Simulation summary

UPdSb(10-12) slab (space group P6_3/mmc), PdSb termination above 2 U
functional: DFT (r2SCAN)
E_vac − EF: 3.60 eV

Mg10Ir19B16(110) slab (space group I-43m), 2 Ir termination above B, Ir2B2 and MgIr2B
functional: DFT (r2SCAN)
E_vac − EF: 4.48 eV

NaCl-type indium monoarsenide(111) slab, a half layer of As termination above In
functional: DFT (r2SCAN)
E_vac − EF: 5.14 eV
expt.: InAs (zincblende, F-43m): work function 4.55 eV

Ti3AlC4(100) slab (space group Pm-3m), TiAlC2 termination above Ti2C2
functional: DFT (r2SCAN)
E_vac − EF: 4.74 eV